Calculated properties

r2SCAN run on orthorhombic PtGeS in Pca2_1 finished: density = 9.70 g/cm³, energy above competing phases = -213 meV/atom, cohesive energy = 4.85 eV/atom
r2SCAN run on tetragonal Ga4Sm9 in I4/m finished: density = 7.50 g/cm³, energy above competing phases = 2 meV/atom, states at Fermi level = 0.73 per eV per atom
r²SCAN+D4 run on triclinic ZnN2H4Te in P1, spin-paired calculation finished: density = 3.63 g/cm³
r2SCAN run on trigonal ordered Mg0.2Zn0.8Te in P3m1 finished: density = 5.19 g/cm³, energy above competing phases = 17 meV/atom, cohesive energy = 2.54 eV/atom
optB86b-vdW run on CdSiP2 chalcopyrite finished: density = 3.95 g/cm³, energy above competing phases = -82 meV/atom; vs observed: density = 3.97 g/cm³ (chalcopyrite, pycnometric)
r2SCAN run on monoclinic Ni2Mg3O6 in C2/m finished: density = 4.56 g/cm³, energy above competing phases = 156 meV/atom, cohesive energy = 4.84 eV/atom
r2SCAN run on rhombohedral ScCe6O12 in R-3 finished: density = 6.35 g/cm³, energy above competing phases = 10 meV/atom, cohesive energy = 7.01 eV/atom
r2SCAN run on orthorhombic ZnNi2Sc2 in Immm finished: density = 5.79 g/cm³, energy above competing phases = -19 meV/atom, cohesive energy = 4.25 eV/atom, states at Fermi level = 0.59 per eV per atom